Q: What does HISS give for oxygen vacancy (V_O) close to the interface between amorphous Hf$_{0.5}$Zr$_{0.5}$O$_2$ and amorphous SiO$_2$ (1.2 Å into the a-Hf$_{0.5}$Zr$_{0.5}$O$_2$ from interface 1) (remark: one site in one model; a metastable level in HSE06; a nearby site is lower; a lower state of another sort isn't counted; a lower structure may be missing; the same calculation in HSE06 missed its lab check)?
A: The (+2/+1) charge transition level above the VBM of amorphous Hf$_{0.5}$Zr$_{0.5}$O$_2$ is 4.61 eV.